crystal	symmetry	case	functional	electron work function [eV]
InPt<sub>5</sub>Si	P4/mmm, tetragonal	(111) slab	r2SCAN	4.9